{"compound": "AgCu3Au4Sn4", "space_group": "C2/m", "system": "(010) surface, 13.1 Å film", "method": "HSE06", "remark": "doubtful: the k-mesh, or the interpolation on it, may be too coarse", "N(E) within ~0.2 eV of EF [states/eV per atom]": 0.370}
{"compound": "Pt5Zn(101) surface", "space_group": "P4/mmm", "system": "10.7 Å slab", "method": "r2SCAN+SOC", "remark": "doubtful", "N(E) within ~0.2 eV of EF [states/eV per atom]": 1.030}
{"compound": "Hf3IrAu2Al3", "space_group": "P-62m", "method": "HISS", "N(E) within ~0.2 eV of EF [states/eV per atom]": 0.340}
{"compound": "Y3C", "space_group": "R-3m", "system": "(11-20) surface, 7.1 Å film", "method": "PBEsol", "N(E) within ~0.2 eV of EF [states/eV per atom]": 0.976}
{"compound": "TiWMoAl", "space_group": "F-43m", "system": "(110) surface, 4.4 Å film", "method": "rev-vdW-DF2", "N(E) within ~0.2 eV of EF [states/eV per atom]": 1.048}
{"compound": "WReSSe3", "space_group": "Pmn2_1", "system": "2D sheet, 1L nanosheet", "method": "r2SCAN+D3(BJ)", "remark": "doubtful: the cells may differ in a second way, such as a distortion that only some of them made, so their differences needn't come from the stated change", "N(E) within ~0.2 eV of EF [states/eV per atom]": 0.448}
{"compound": "ZrVS2Se2", "space_group": "P2/m", "method": "rev-vdW-DF2", "N(E) within ~0.2 eV of EF [states/eV per atom]": 0.540, "DOS spin polarization near EF [%]": 70.49, "largest on-site spin moment [Bohr magnetons]": 1.046}
{"compound": "Pt2AgGa2(100) surface", "space_group": "P4/mbm", "system": "11.1 Å slab", "method": "HSE06", "N(E) within ~0.2 eV of EF [states/eV per atom]": 0.257}
{"compound": "BaAg", "space_group": "Pnma", "method": "LDA", "N(E) within ~0.2 eV of EF [states/eV per atom]": 0.706}
{"compound": "La2Ru2Ga2C(100) surface", "space_group": "C2/m", "system": "12.9 Å slab", "method": "r²SCAN", "N(E) within ~0.2 eV of EF [states/eV per atom]": 0.574}
{"compound": "La2Ni3", "space_group": "Cmce", "method": "PBEsol", "N(E) within ~0.2 eV of EF [states/eV per atom]": 0.850}
{"compound": "RbAmO2F2(11-20) surface", "space_group": "R-3m", "system": "8.5 Å slab", "method": "PBEsol", "remark": "doubtful", "N(E) within ~0.2 eV of EF [states/eV per atom]": 0.885, "DOS spin polarization near EF [%]": 100}
{"compound": "MnFe3Co", "space_group": "Imm2", "method": "mBEEF", "N(E) within ~0.2 eV of EF [states/eV per atom]": 1.090, "DOS spin polarization near EF [%]": -28.02, "largest on-site spin moment [Bohr magnetons]": 2.852}
{"compound": "ScHfAg4", "space_group": "P4/mmm", "method": "r2SCAN+SOC", "N(E) within ~0.2 eV of EF [states/eV per atom]": 0.434}
{"compound": "MnFe2Ni3(110) surface", "space_group": "Amm2", "system": "4.9 Å slab", "method": "r²SCAN", "N(E) within ~0.2 eV of EF [states/eV per atom]": 0.671, "DOS spin polarization near EF [%]": -54.73, "largest on-site spin moment [Bohr magnetons]": 4.038}
{"compound": "Ti2W2CN(100) surface", "space_group": "I-4m2", "system": "8.4 Å slab", "method": "r2SCAN+SOC", "N(E) within ~0.2 eV of EF [states/eV per atom]": 0.706}